Crystal & Symmetry & System & Theory & Remark & Result \\
\hline
α-Al$_{2}$O$_{3}$ & R$\bar{3}$c & C–F defect pair ($\mathrm{C_{O}}$–$\mathrm{F_{O}}$), charge -3, C1 symmetry, local vibrational mode: the 2nd highest of 2 & r2SCAN meta-GGA & may lie within the host's longitudinal optical band & fractional contribution of the defect's carbon atom to the kinetic energy of the mode 0.54; fractional contribution to the kinetic energy of the mode from one aluminum atom located 1.91 Å from the defect carbon 0.04; fractional contribution to the kinetic energy of the mode from one aluminum atom located 1.78 Å from the defect fluorine 0.02; vibration angle of the defect's C atom with respect to the c-axis 81 deg \\
amorphous In-Ga-Zn-O (In:Ga:Zn = 2:3:1) & - & 12 non-hydroxyl O atoms (those within 4 Å of the defect) at interstitial H (charge -1; as a hydroxyl; nearest metals Zn at 2.3 Å, Zn at 2.4 Å, In at 2.6 Å, Ga at 2.6 Å and Ga at 2.7 Å) & r2SCAN meta-GGA & not checked against measurements; a learned potential made the glass; metals trap two of the electrons, and in HSE06 such forms are almost never as stable as charge +1; includes a lasting rearrangement of the glass; without the cell's charged background, about 0.2 eV higher per unit of positive charge & average defect-induced change in the initial-state O 1s binding energy of the same atoms -0.07 eV \\
pristine (110) facet of Cu & - & ordered monolayer of the carboxylic acid C19H38O2 (R-COOH → RCOO* + ½ H2, R = octadecyl) & rev-vdW-DF2 & this kind of calculation missed its lab check & surface coverage that minimizes the energy per molecule (out of 3.72, 4.46 and 5.58) 4.46 molecules/nm² \\
ZrC & Fm$\bar{3}$m & Pd diffusion by exchange with a vacancy, substitutional on the Zr site, paired with V_Zr & optB86b-vdW on r2SCAN geometries & not checked against measurements & E$_{b}$(solute–vacancy), with E$_{b}$ > 0 for attraction 2.66 eV \\
charge-compensated Ba-doped tetragonal Hf$_{0.5}$Zr$_{0.5}$O$_{2}$ (P42/nmc) with Ba on 3.12% of cation sites and vacancies on 1.56% of O sites & - & epitaxially strained to the (111) plane of the polar phase at -1% biaxial strain, in its own lowest-energy orientation, single Zr$_{16}$Hf$_{15}$BaO$_{63}$ SQS & HSE06 on r2SCAN+rVV10 geometries & not checked against measurements; the tetragonal cell is distorted, and is tetragonal only on average & highest occupied level relative to that of the polar Pca2_1 film, aligned at the anions -0.03 eV; ΔE$_{CBM}$ vs polar Pca21 film (anion alignment) 0.09 eV \\
bare (110) face of In$_{0.5}$Ga$_{0.5}$As & - & F atom (in F3S, which has no bond to the surface; bonded to S; F-S 1.57 Å; one of 2 alike) of reacted SF6 (split into F3S (with no bond to the surface), F (on In), F (on As) and F (on Ga)), surface coverage 0.69 nm⁻² & HSE06 ΔSCF on r2SCAN+rVV10 geometries & its lab check passed, but had no case like this; the alloy is an ordered stand-in; other products may be lower; less sure, as electrons probably drifted into a level that the hole pulls down; a charge-transfer final state, so the main line may lie higher & binding energy E$_{b}$ of the fluorine 1s level with respect to the vacuum level of the surface without adsorbates (calibrated to one measured line) 693.08 eV \\
bare (110)-oriented GaAs substrate & - & etch step (*As)2(*AsH)GaBr → the surface without it + GaBr(g) (GaBr leaving; once the site has reacted with 1 HBr), 1.35 nm² supercell & r2SCAN+rVV10 & not checked against measurements; a spin crossing wasn't calculated; it's only for a move to another site; the saddle may be that of another motion & overall energy barrier (largest increase from any state to a subsequent one, including desorption) 2.91 eV \\
the gas-phase ion-pair formation e⁻ + PtMe2(PMe3) → PtMe(PMe3)⁺ + CH3⁻ + e⁻ & - & - & ωB97M-V//ωB97X-D3(BJ) & not checked against measurements & 0 K thermochemical threshold energy 8.35 eV \\
WBr5 + Al(CH3)3 → W(CH3)Br4 + Al(CH3)2Br (gas-phase ligand exchange) & - & - & r2SCAN-D4//ωB97X-D3(BJ) (ωB97X-V for some structures) & not checked against measurements; part of the path wasn't followed, so the barrier may be higher; strong spin-orbit coupling is left out & transition-state enthalpy at 298 K (relative to the separated reactants, doublet path) -36.5 kJ/mol \\
hydroxylated monoclinic ZrO2(-111), with 4.5 bridging OH per nm² & - & C atom (bonded to H and 2 C, and to Zr of the surface) of intact adsorbed MgCp2, coverage 0.75 per nm² & r2SCAN+rVV10 & partly dissociated, with a bond stretched by over 18%; a bond of the surface opens & C–H bond length 1.09 Å; bonded C–C distance 1.43 Å; adsorbate–surface C–Zr bond length 2.68 Å; height relative to the topmost heavy atom of the surface before adsorption 1.4 Å \\
GeSe glass & - & reaction Ge-Ge + H2S → Ge-SH + H-Ge of one molecule with one Ge-Ge bond, representative site, bond length 2.72 Å, first shell of attacked Ge: 2 Se + 1 Ge, first shell of leaving Ge: 2 Se + 2 Ge at 114°, 115°, 127° to the bond & r2SCAN on r2SCAN+rVV10 geometries & not checked against measurements; a learned potential made the glass; other bonds change too; includes a lasting rearrangement of the glass & relative energy ΔE of the reactant complex (free gas + empty glass = 0) 1.26 eV \\
beta-Ga$_{2}$O$_{3}$ & C2/m & vacancy–H defect pair ($\mathrm{V_{Ga}}$–$\mathrm{H_{i}}$), Ga site type: 4 × O at mean 1.84 Å, spin polarization 1 μB at q = +1 and 2 μB at q = 0, metastable minimum used for q = +1 & DD-r2SCAN & may be a broken-symmetry spin state; one charge is never the lowest (negative U); the spin is unsure; the host also self-traps holes; such barriers missed their lab check, and real ones can be far lower & Marcus barrier for valence-band hole capture by the 0 charge state 0.02 eV \\
clean C54-TiSi$_{2}$(001) slab & - & N atom (bonded to 2 C and Ti; one of 2 alike) of intact adsorbed Ti(NMe2)4, surface coverage 0.64 nm⁻² & r2SCAN ΔSCF on r2SCAN+rVV10 geometries & its lab check passed, but had no case like this; the thin slab distorts; the surface is metastable, as it has a lower form; partly dissociated, with a bond stretched by over 18% & N 1s core-level binding energy (CLBE, Fermi-level reference, aligned to one measured peak) 397.87 eV \\
HfO$_{2}$($\bar{1}$11) (monoclinic, hydroxylated, 2.3 terminal OH nm⁻² + 2.3 bridging OH nm⁻²) & - & O atom (in C4FeO4; bonded to C, and to Hf of the surface; one of 2 alike) of the adsorbed product of the step Fe(CO)5 → Fe(CO)4* + CO, surface coverage 0.76 nm⁻² & r2SCAN on r2SCAN+rVV10 geometries & the product may have lower forms; less sure, as electrons probably drifted into a level that the hole pulls down & final-state Bader charge of O, including the core-hole charge -0.74 e; adsorbate Bader electron gain in the core-hole state (overstates charge transfer) 0.17 \\
a free-standing (110) film of 12 cation layers cut from anatase (I41/amd) TiO2 & - & with 3 H2O taken up on each face per 25 Å² cell & one-shot HSE06 on r2SCAN+rVV10 orbitals and geometries & the same calculation in r2SCAN+rVV10 missed its lab check & specific surface energy (mean of both faces, relative to the crystal and free H2O at 0 K) -0.54 J/m^2; ΔE$_{ads}$ per H$_{2}$O vs. the bare slab (exothermic if negative) -0.928 eV \\
β-Si$_{3}$N$_{4}$(0001) at surface densities of 6.0 Cl nm⁻² and 6.0 NH nm⁻² & - & etch step (*N)2(*NH)SiCl + HF(g) + HF(g) → (*N)2SiClF + *NH2 + HF(g) (HF breaking the Si-N back bond (to *NH), with a second HF as the proton's relay), 1.50 nm² supercell & rev-vdW-DF2//r2SCAN+rVV10 & r2SCAN+rVV10 missed its lab check on barriers; a higher saddle may lie on the way; the path runs on past a lower adduct & forward barrier from the adsorbed state 1.57 eV; energy of the transition state with respect to the infinitely separated reactants 1.08 eV; ΔE‡_rev (from an intermediate) 0.85 eV; overall energy barrier (largest increase from any state to a subsequent one, including desorption) 1.74 eV \\
surface reaction NH$_{3}$* + I* → NH$_{2}$* + HI* on D0₂₃-structured ZrAl$_{3}$(110) terminated by Al & - & - & rev-vdW-DF2 & not checked against measurements & ΔE of reaction with adsorbates at infinite separation 1.00 eV \\
clean rhenium (0001) surface & - & reaction SiMe3(NMe2) → SiMe3* + NMe2* (dissociative adsorption), surface cell area 1.05 nm² & r2SCAN+rVV10 & not checked against measurements & energy of adsorption before reaction, with negative values for bound states -1.45 eV; E(product) − E(separated reactants) -2.11 eV \\
C-type Dy$_{2}$O$_{3}$ & - & Au interstitial defect & r2SCAN meta-GGA & - & d$_{min}$(Au–O), q = -1 2.43 Å \\
wurtzite GaN & - & Mn–P defect pair ($\mathrm{Mn_{Ga}}$–$\mathrm{P_{N}}$), charge 0, spin 2, about C3v symmetry, nucleus: Mn with 3 N at 1.99 Å and 1 P at 2.24 Å, part of the defect and with the most spin & HSE06 hybrid DFT & not checked against measurements & nuclear quadrupole coupling constant of ⁵⁵Mn 132 MHz; quadrupolar asymmetry parameter η$_{Q}$ 0.00 \\
ZB InP & - & C–C defect pair ($\mathrm{C_{P}}$–$\mathrm{C_{P}}$), charge +1, spin 1/2, about Cs symmetry, nucleus: P with 4 In at 2.54 to 2.60 Å, 2.56 Å from the atom with the most spin, mean of 2 alike & PBEsol on HSE06 geometries & this charge is never the stable one; the isotropic part lacks core polarization; in a test radical the isotropic part was over 25% off the all-electron value & isotropic ³¹P hyperfine coupling constant 61.3 MHz; b(³¹P) (A∥ = a + 2b) 14.3 MHz \\
cleavage of the Sn–O bond by aqueous HF$_{2}$⁻ in the Sn(OH)-OSnOH cluster model of SnO & - & 3 additional explicit water molecules, 1 M etchant, pathway in which the metal first binds the incoming group & ωB97M-V/C-PCM//B3LYP-D4 & this method missed its lab check; no saddle was found, so a constrained structure stands in for it; includes the metal's uptake of water; the metal may hold too few waters; forms with a further bridge, which can be much lower, were left out & free energy of the third transition state (Sn-O bond breaking) with respect to the isolated reactants at 25 °C -98.1 kJ/mol \\
amorphous In-Ga-Zn-O (In:Ga:Zn = 5:1:6) & - & O atom (bonded to 2 In and 1 Zn; to 3 In and 1 Zn without the defect; 3.37 Å from the defect) at interstitial H (charge +1; as a hydroxyl; nearest metals In at 2.6 Å, In at 2.6 Å, Zn at 2.7 Å, Zn at 2.7 Å and In at 3.0 Å) & LAK on r2SCAN geometries & such values missed their lab check; a learned potential made the glass & ¹⁷O NMR quadrupolar coupling parameter C_Q 1.13 MHz \\
vapor-phase ligand metathesis of Ni(CH$_{2}$CHCH$_{2}$)$_{2}$ with Ga(CH$_{3}$)$_{3}$ giving Ni(CH$_{2}$CHCH$_{2}$)(CH$_{3}$) and Ga(CH$_{2}$CHCH$_{2}$)(CH$_{3}$)$_{2}$ & - & - & ωB97X-D3(BJ) & - & length of the newly formed Ni–C bond in the first product 1.89 Å; first-product Mayer bond order for the newly created Ni–C bond 0.93; first product's Hirshfeld charge on nickel 0.18 e; length of the newly formed Ga–C bond in the second product 1.99 Å; Mayer bond order of the new Ga-C bond in the second product 1.19; Hirshfeld charge at the Ga center of the second product 0.48 e \\
SiH$_{2}$(SiH$_{3}$)-H + OH⁻ + N(CH$_{3}$)$_{4}$⁺ (aq), Si-H bond cleavage (Si cluster) & - & 3 additional explicit water molecules, 1 M preassociated etchant, associative pathway & PBE0-D3(BJ)/SMD//B3LYP-D4 & this method missed its lab check; the change with temperature is unreliable & common logarithm of the transition-state theory (TST) rate per bond per second with 1 molar pre-associated etchant at 80 °C 2.9 \\
Ti–O bond cleavage by HF in the titanium silicate cluster model Ti(OH)$_{3}$-OSi(OH)$_{3}$ in aqueous solution & - & 3 additional explicit water molecules, 1 M etchant, pathway in which the metal first binds the incoming group & r2SCAN-D4/SMD//B3LYP-D4 & this method missed its lab check; the change with temperature is unreliable; the metal has fewer neighbors than in many solids, so may react far more easily than its film; the metal may hold too few waters; ωB97M-V's barriers on metals are below measured ones; forms with a further bridge, which can be much lower, were left out & log10 of the Eyring rate constant per bond (s⁻¹) at 80 °C and 1 M etchant 6.1 \\
α-Ga$_{2}$O$_{3}$ (R-3c) doped with Ta on 6.25% of the Ga sites (2.6×10²¹ cm⁻³) & - & without spin-orbit coupling, periodic arrangement of neutral dopant atoms, undoped bulk r2SCAN cell dimensions & TASK on r2SCAN geometries & not checked against measurements; dopant states pin the Fermi level, so the carrier count is an estimate & root-mean-square matrix element for electron scattering by dopants, multiplied by the cell volume, at wavevector transfer 0.86 Å⁻¹ and 1.91 eV from the band edge 20 eV Å³ \\
a shorted capacitor of polar (Pca21) Hf0.5Zr0.5O2 (111) between Pt(111) electrodes & - & 6 cation planes thick, ordered alloy, fcc Pt strained to fit the film, abrupt single-domain model, polarization counted from cubic fluorite, with 1/2 N added for each outermost cation at its top interface, polarized away from the top interface, at the interface that the polarization points away from & r2SCAN+rVV10 & not checked against measurements; an electrode reconstructed & height of the film's outermost O atom relative to its last cation plane 1.31 Å \\
V$_{2}$N & P$\bar{3}$1m & migration of the Ti interstitial & r2SCAN meta-GGA & - & net Bader charge of the Ti atom in the transition state 0.62 e; Ti magnetic moment at the saddle point 0 μ_B; relaxation volume at the saddle point 16.5 Å3; shortest Ti-N interatomic distance at the saddle point 2.02 Å; shortest Ti-V interatomic distance at the saddle point 2.05 Å \\
zinc-blende SiGe & F-43m & Pd on Si's site, an ordered alloy, charge -1, spin 1/2, about C1 symmetry, nucleus: Ge with 3 Si at 2.36 to 2.40 Å and 1 Pd at 2.39 Å, 2.39 Å from the atom with the most spin & HSE06 hybrid DFT & not the lowest state that a search found; the ground state is unsure; sensitive to the k-mesh & N↑ − N↓ in the atom's Voronoi cell 0.094 electrons; site-projected net spin of s character (PAW sphere) 0.009 electrons; spin-up minus spin-down p occupation in the atom's PAW sphere 0.042 electrons; d-projected spin magnetization within the atom's PAW sphere 0.002 electrons \\
amorphous InGaZnO$_{4}$ generated with a cooling rate of 3 K/ps & - & O atom (bonded to 1 In, 2 Ga and 1 Zn; 3.28 Å from the defect) at an O vacancy with one H 2.2 Å away (charge -1; as H on metal; the missing O was bonded to 2 Ga and 1 Zn; the metals nearest to the vacant site are Ga at 1.6 Å, Ga at 1.6 Å, Zn at 2.1 Å, Ga at 3.2 Å and Zn at 3.4 Å) & LAK on r2SCAN geometries & such values missed their lab check; a learned potential made the glass; metals trap two of the electrons, and in HSE06 such forms are almost never as stable as charge +1 & ¹⁷O NMR quadrupolar coupling parameter C_Q 3.35 MHz \\
Si substituting for Al at the coincidence interface of Al3Sc(111) with Si-terminated 3C-SiC(111) & - & solute at its lowest-energy site, one per 1.16 nm², with SiC strained 4.1% and 4.1% to fit a 4:13 surface-cell match at 13.9° rotation & r2SCAN meta-GGA & an idealized interface, with no sites tried inside the SiC & r$_{min}$(Si–Si) measured from the solute 2.44 Å; distance from the Si solute to the nearest Al atom 2.75 Å; distance from the Si solute to the nearest Sc atom 2.83 Å; distance from the Si solute to the nearest C atom 3.33 Å; Bader partial charge of the Si impurity atom -1.26 e; Hirshfeld magnetic moment of the Si solute 0.00 μ_B \\